Simulation summary

At the r2SCAN+rVV10 shifted to the HSE06 gap level, HfSe2S in P21/m shows a RI (λ = 589 nm, ⊥ ab plane) of 2.92, a nb(589 nm) of 3.14 and a refractive index along the a axis at 589 nm of 4.30.

According to r2SCAN+rVV10 shifted to the HSE06 gap, K2OsBr6 (potassium hexabromoosmate) in C2/m has a nb(589 nm) of 2.27, a principal refractive index at 589 nm (axis inclined 4° to c) of 2.27 and a n(589 nm) nearly ⊥ bc of 2.53.

At the r2SCAN+rVV10 shifted to the HSE06 gap level, I4 K1 Sb1 in C2/m shows a principal refractive index at 589 nm (axis inclined 29° to c) of 2.70, a n (λ = 589 nm, E at 43° to a) of 2.84 and a nb(589 nm) of 2.85.

According to r2SCAN+rVV10 shifted to the HSE06 gap, Ag1 Cl8 Hg3 in P-1 has a n(589 nm) nearly ⊥ ab of 1.98, a n (λ = 589 nm, E at 28° to a) of 2.18 and a n (λ = 589 nm, E at 34° to b) of 2.35.

According to r2SCAN+rVV10 shifted to the HSE06 gap, Se4 Sn1 Zr1 in Imm2 has a refractive index along the a axis at 589 nm of 3.44, a nb(589 nm) of 4.16 and a nc(589 nm) of 3.10.

According to r2SCAN+rVV10 shifted to the HSE06 gap, CsLiMnTe2 in I-4m2 has a refractive index perpendicular to the c axis at 589 nm of 2.46 and a nc(589 nm) of 2.34.

According to r2SCAN+U shifted to the HSE06 gap, FeNbO4 (iron(III) niobate) in C2/m has a n (λ = 589 nm, E at 17° to a) of 2.18, a n (λ = 589 nm, E at 5° to b) of 2.25 and a principal refractive index at 589 nm (axis inclined 35° to c) of 2.26.

At the r2SCAN+rVV10 shifted to the HSE06 gap level, Ag1 Pa1 Te3 Tl1 in Cmcm shows a refractive index along the a axis at 589 nm of 3.33, a nb(589 nm) of 3.12 and a nc(589 nm) of 3.28.

At the r2SCAN+U shifted to the HSE06 gap level, Mo1 O12 P3 Ti1 in R3c shows a refractive index perpendicular to the c axis at 589 nm of 2.06 and a nc(589 nm) of 2.03.

At the r2SCAN+rVV10 shifted to the HSE06 gap level, Ac2 K3 Pr1 Se6 in C2/m shows a principal refractive index at 589 nm (axis inclined 34° to c) of 2.24, a nb(589 nm) of 2.39 and a n (λ = 589 nm, E at 49° to a) of 2.39.

At the r2SCAN shifted to the HSE06 gap level, B5 Na1 O9 Sr1 in P21/c shows a RI (λ = 589 nm, ⊥ ab plane) of 1.55, a nb(589 nm) of 1.60 and a refractive index along the a axis at 589 nm of 1.60.

According to r2SCAN+U shifted to the HSE06 gap, Ba3 Mn1 O9 Sb2 in C2/c has a nb(589 nm) of 2.00, a n (λ = 589 nm, E at 8° to a) of 2.00 and a n(589 nm) nearly ⊥ ab of 2.01.

According to r2SCAN shifted to the HSE06 gap, Hf1 Mn1 S5 Sr2 in Cmc21 has a refractive index along the a axis at 589 nm of 2.68, a nb(589 nm) of 2.63 and a nc(589 nm) of 2.48.

At the r2SCAN+U shifted to the HSE06 gap level, O4 Pa1 Rb1 V1 in Imma shows a refractive index along the a axis at 589 nm of 1.92, a nb(589 nm) of 2.09 and a nc(589 nm) of 2.07.

At the r2SCAN+U shifted to the HSE06 gap level, As2 Fe3 O16 in P1 shows a principal refractive index at 589 nm (axis inclined 44° to c) of 1.81, a n (λ = 589 nm, E at 30° to a) of 1.86 and a principal refractive index at 589 nm (axis inclined 46° to c) of 1.89.

At the r2SCAN+rVV10 shifted to the HSE06 gap level, Br4 H2 Nd1 U1 in P-6m2 shows a refractive index perpendicular to the c axis at 589 nm of 2.30 and a nc(589 nm) of 2.08.

According to r2SCAN+U shifted to the HSE06 gap, Mn1 O9 V3 in C2/c has a nb(589 nm) of 2.19, a n(589 nm) nearly ⊥ ab of 2.19 and a n (λ = 589 nm, E at 7° to a) of 2.23.

According to r2SCAN+U+rVV10 shifted to the HSE06 gap, Br8 Fe2 Os1 in C2/m has a nb(589 nm) of 2.33, a n(589 nm) nearly ⊥ ab of 2.66 and a n (λ = 589 nm, E at 8° to a) of 2.88.

At the r2SCAN shifted to the HSE06 gap level, Al2 Fr3 H9 in P63/mmc shows a refractive index perpendicular to the c axis at 589 nm of 1.79 and a nc(589 nm) of 1.82.

At the r2SCAN shifted to the HSE06 gap level, F6 K1 Na2 Np1 in R3 shows a refractive index perpendicular to the c axis at 589 nm of 1.47 and a nc(589 nm) of 1.50.

According to r2SCAN shifted to the HSE06 gap, Ag1 Al1 Mo2 O8 in C2/c has a n (λ = 589 nm, E at 27° to a) of 2.00, a nb(589 nm) of 2.06 and a principal refractive index at 589 nm (axis inclined 27° to c) of 2.08.

At the r2SCAN shifted to the HSE06 gap level, Ca1 Mg1 S8 Sc4 in R3m shows a refractive index perpendicular to the c axis at 589 nm of 2.50 and a nc(589 nm) of 2.41.

At the r2SCAN+rVV10 shifted to the HSE06 gap level, Np1 Pr3 Rb4 S8 in R-3m shows a refractive index perpendicular to the c axis at 589 nm of 2.51 and a nc(589 nm) of 2.15.

According to r2SCAN shifted to the HSE06 gap, Sr3Ir2H12 in P-3m1 has a refractive index perpendicular to the c axis at 589 nm of 2.03 and a nc(589 nm) of 2.04.